DFT results

Hg$_{4}$Te$_{3}$Se (Pmn2$_{1}$), mobile holes (h⁺) | r2SCAN with spin–orbit coupling (remark: The undoped crystal's own electrons and holes change the coefficient by 10 μV/K or more up to 10¹⁹ per cm³ at 300 K, up to 10²⁰ at 600 K and up to 10²⁰ at 900 K, and the second set's often at heavier doping and lower temperature too. Those values, of which some even have their sign reversed, hang on the gap, and on giving electrons and holes the same relaxation time. r2SCAN usually makes a gap too narrow. HSE06 gives these bands no gap) | highest power factor over relaxation time (300 K): 3.7 ×10¹⁰ W/(m K² s) | highest power factor over relaxation time (600 K): 10 ×10¹⁰ W/(m K² s) | highest power factor over relaxation time (900 K): 18 ×10¹⁰ W/(m K² s)
Hf$_{2}$SrBaO$_{6}$ (I$\bar{4}$2m), conduction-band electrons | r2SCAN with spin–orbit coupling | highest power factor over relaxation time (with a coefficient of at least 100 microvolt per K, 300 K): 7.3 ×10¹⁰ W/(m K² s) | highest power factor over relaxation time (with a coefficient of at least 100 microvolt per K, 600 K): 27 ×10¹⁰ W/(m K² s)
orthorhombic copper zinc germanium sulfide, mobile holes (h⁺) | r2SCAN with spin–orbit coupling (remark: The undoped crystal's own electrons and holes change the coefficient by 10 μV/K or more up to 10¹⁸ per cm³ at 900 K, and the second set's often at heavier doping and lower temperature too. Those values hang on the gap, and on giving electrons and holes the same relaxation time. r2SCAN usually makes a gap too narrow. HSE06 gives these bands a gap of 1.77 eV) | highest power factor over relaxation time (with a coefficient of at least 100 microvolt per K, 300 K): 5.1 ×10¹⁰ W/(m K² s)
Al$_{2}$Cu$_{2}$TeSe$_{3}$ (C2), conduction-band electrons | r2SCAN with spin–orbit coupling | highest power factor over relaxation time (300 K): 1.6 ×10¹⁰ W/(m K² s) | highest power factor over relaxation time (600 K): 4.5 ×10¹⁰ W/(m K² s) | highest power factor over relaxation time (900 K): 14 ×10¹⁰ W/(m K² s)
antifluorite potassium hexachloroplatinate (Fm$\bar{3}$m), conduction-band electrons | r2SCAN with spin–orbit coupling | highest power factor over relaxation time (300 K): 9.6 ×10¹⁰ W/(m K² s) | highest power factor over relaxation time (600 K): 24 ×10¹⁰ W/(m K² s) | highest power factor over relaxation time (900 K): 35 ×10¹⁰ W/(m K² s)
Sn$_{2}$TiO$_{4}$ (P4$_{2}$/mbc), conduction-band electrons | r2SCAN with spin–orbit coupling (remark: The undoped crystal's own electrons and holes change the coefficient by 10 μV/K or more up to 10¹⁸ per cm³ at 900 K, and the second set's often at heavier doping and lower temperature too. Those values hang on the gap, and on giving electrons and holes the same relaxation time. r2SCAN usually makes a gap too narrow) | highest power factor over relaxation time (300 K): 9.3 ×10¹⁰ W/(m K² s) | highest power factor over relaxation time (600 K): 18 ×10¹⁰ W/(m K² s) | highest power factor over relaxation time (900 K): 23 ×10¹⁰ W/(m K² s)
In$_{2}$Ca$_{2}$S$_{5}$ (P$\bar{3}$m1), mobile holes (h⁺) | r2SCAN with spin–orbit coupling (remark: The undoped crystal's own electrons and holes change the coefficient by 10 μV/K or more up to 10¹⁸ per cm³ at 900 K, and the second set's often at heavier doping and lower temperature too. Those values hang on the gap, and on giving electrons and holes the same relaxation time. r2SCAN usually makes a gap too narrow. HSE06 gives these bands a gap of 1.64 eV) | highest power factor over relaxation time (300 K): 5.7 ×10¹⁰ W/(m K² s) | highest power factor over relaxation time (600 K): 13 ×10¹⁰ W/(m K² s) | highest power factor over relaxation time (900 K): 19 ×10¹⁰ W/(m K² s)
L-Mg$_{2}$NF, conduction-band electrons | HSE06 with spin–orbit coupling | highest power factor over relaxation time (300 K): 2.3 ×10¹⁰ W/(m K² s) | highest power factor over relaxation time (600 K): 6.4 ×10¹⁰ W/(m K² s) | highest power factor over relaxation time (900 K): 11 ×10¹⁰ W/(m K² s)
MgIn2Te4 (I-4), holes | HSE06 with spin–orbit coupling | highest power factor over relaxation time (300 K): 6.8 ×10¹⁰ W/(m K² s) | highest power factor over relaxation time (600 K): 20 ×10¹⁰ W/(m K² s) | highest power factor over relaxation time (900 K): 35 ×10¹⁰ W/(m K² s)
Be$_{2}$TeS (I$\bar{4}$2d), mobile holes (h⁺) | HSE06 with spin–orbit coupling | highest power factor over relaxation time (300 K): 8.9 ×10¹⁰ W/(m K² s) | highest power factor over relaxation time (600 K): 29 ×10¹⁰ W/(m K² s) | highest power factor over relaxation time (900 K): 50 ×10¹⁰ W/(m K² s)
LiCa$_{2}$C$_{3}$H (P4/mbm), mobile holes (h⁺) | r2SCAN with spin–orbit coupling | highest power factor over relaxation time (with a coefficient of at least 100 microvolt per K, 300 K): 3.5 ×10¹⁰ W/(m K² s) | highest power factor over relaxation time (with a coefficient of at least 100 microvolt per K, 600 K): 9.9 ×10¹⁰ W/(m K² s)
DyLi$_{3}$Sb$_{2}$ (P$\bar{3}$m1), conduction-band electrons | r2SCAN with spin–orbit coupling (remark: The undoped crystal's own electrons and holes change the coefficient by 10 μV/K or more up to 10²⁰ per cm³ at 300 K, up to 10²⁰ at 600 K and up to 10²⁰ at 900 K, and the second set's often at heavier doping and lower temperature too. Those values hang on the overlap, and on giving electrons and holes the same relaxation time. r2SCAN can close a real gap. In the DFT code and without spin-orbit coupling, HSE06 gives these bands a gap of 0.12 eV) | highest power factor over relaxation time (with a coefficient of at least 100 microvolt per K, 600 K): 32 ×10¹⁰ W/(m K² s)
silver hexafluoroantimonate (AgSbF$_{6}$) (Ia$\bar{3}$), conduction-band electrons | HSE06 with spin–orbit coupling | highest power factor over relaxation time (with a coefficient of at least 100 microvolt per K, 900 K): 16 ×10¹⁰ W/(m K² s)
RhInBa$_{3}$O$_{6}$ (R$\bar{3}$c), mobile holes (h⁺) | r2SCAN with spin–orbit coupling | highest power factor over relaxation time (300 K): 14 ×10¹⁰ W/(m K² s) | highest power factor over relaxation time (600 K): 16 ×10¹⁰ W/(m K² s) | highest power factor over relaxation time (900 K): 16 ×10¹⁰ W/(m K² s)
Cu2BeSiTe4 (I-42m), electrons | r2SCAN with spin–orbit coupling (remark: The undoped crystal's own electrons and holes change the coefficient by 10 μV/K or more up to 10¹⁸ per cm³ at 300 K, up to 10¹⁹ at 600 K and up to 10²⁰ at 900 K, and the second set's often at heavier doping and lower temperature too. Those values hang on the gap, and on giving electrons and holes the same relaxation time. r2SCAN usually makes a gap too narrow. HSE06 gives these bands a gap of 0.64 eV) | highest power factor over relaxation time (300 K): 10 ×10¹⁰ W/(m K² s) | highest power factor over relaxation time (600 K): 33 ×10¹⁰ W/(m K² s) | highest power factor over relaxation time (900 K): 55 ×10¹⁰ W/(m K² s)
Ca$_{2}$Ge$_{3}$O$_{8}$ (C2/m), mobile holes (h⁺) | r2SCAN with spin–orbit coupling | highest power factor over relaxation time (300 K): 23 ×10¹⁰ W/(m K² s) | highest power factor over relaxation time (600 K): 25 ×10¹⁰ W/(m K² s) | highest power factor over relaxation time (900 K): 25 ×10¹⁰ W/(m K² s)
PbTa2V2O11 (R-3m), electrons | HSE06 with spin–orbit coupling | highest power factor over relaxation time (300 K): 12 ×10¹⁰ W/(m K² s) | highest power factor over relaxation time (600 K): 27 ×10¹⁰ W/(m K² s) | highest power factor over relaxation time (900 K): 35 ×10¹⁰ W/(m K² s)
ZnBaPF (P4/nmm), mobile holes (h⁺) | HSE06 with spin–orbit coupling | highest power factor over relaxation time (300 K): 18 ×10¹⁰ W/(m K² s) | highest power factor over relaxation time (600 K): 38 ×10¹⁰ W/(m K² s) | highest power factor over relaxation time (900 K): 52 ×10¹⁰ W/(m K² s)
Sr2BiVO6 (Cmc21), electrons | r2SCAN with spin–orbit coupling | highest power factor over relaxation time (300 K): 7.7 ×10¹⁰ W/(m K² s) | highest power factor over relaxation time (600 K): 8.6 ×10¹⁰ W/(m K² s) | highest power factor over relaxation time (900 K): 8.5 ×10¹⁰ W/(m K² s)
chalcopyrite magnesium germanium arsenide, conduction-band electrons | r2SCAN with spin–orbit coupling | highest power factor over relaxation time (with a coefficient of at least 100 microvolt per K, 300 K): 18 ×10¹⁰ W/(m K² s)
CaCu2Si2 (I4/mmm), holes | r2SCAN with spin–orbit coupling (remark: The undoped crystal's own electrons and holes change the coefficient by 10 μV/K or more up to 10²¹ per cm³ at 300 K, up to 10²¹ at 600 K and up to 10²¹ at 900 K, and the second set's often at heavier doping and lower temperature too. Those values hang on the overlap, and on giving electrons and holes the same relaxation time. r2SCAN can close a real gap) | highest power factor over relaxation time (300 K): 0.14 ×10¹⁰ W/(m K² s) | highest power factor over relaxation time (600 K): 0.53 ×10¹⁰ W/(m K² s) | highest power factor over relaxation time (900 K): 1.1 ×10¹⁰ W/(m K² s)
InAlO3 (R-3), holes | HSE06 with spin–orbit coupling | highest power factor over relaxation time (300 K): 27 ×10¹⁰ W/(m K² s) | highest power factor over relaxation time (600 K): 53 ×10¹⁰ W/(m K² s) | highest power factor over relaxation time (900 K): 64 ×10¹⁰ W/(m K² s)
Sn$_{2}$ZnBeAs$_{4}$ (I$\bar{4}$), conduction-band electrons | HSE06 with spin–orbit coupling | highest power factor over relaxation time (300 K): 13 ×10¹⁰ W/(m K² s) | highest power factor over relaxation time (600 K): 49 ×10¹⁰ W/(m K² s) | highest power factor over relaxation time (900 K): 91 ×10¹⁰ W/(m K² s)
Zn$_{2}$BO$_{4}$H (P2$_{1}$), mobile holes (h⁺) | r2SCAN with spin–orbit coupling | highest power factor over relaxation time (300 K): 24 ×10¹⁰ W/(m K² s) | highest power factor over relaxation time (600 K): 35 ×10¹⁰ W/(m K² s) | highest power factor over relaxation time (900 K): 36 ×10¹⁰ W/(m K² s)